Within transition-state theory on HSE06-D3(BJ)//r2SCAN+rVV10, the reaction [C5H12O2Si]H* + RuO4 → [C5H12O2Si]ORuO2(OH)* at a full inhibitor layer of trimethoxy(propyl)silane (bound by Si(nPr)(OMe)3 + H* → SiC5H13O2* + CH4O; 2.8 per nm²) on a-SiO2 with a surface OH coverage of 4.1 per nm² (cell footprint 1.45 nm², gas pressure set to 10 Pa) (remark: not checked against measurements; an unconfirmed saddle; one patch of a glass that a learned potential made; the product can fall back, so it assumes a further step that takes 1 s; the slab has a lower form; with estimated vibrations) is found to have a log10(r_net / s⁻¹) per site at 150 °C, competing reactions neglected of -3.2, a log10(r_net / s⁻¹) per site at 250 °C, competing reactions neglected of -2.3 and a log10(r_net / s⁻¹) per site at 350 °C, competing reactions neglected of -1.7.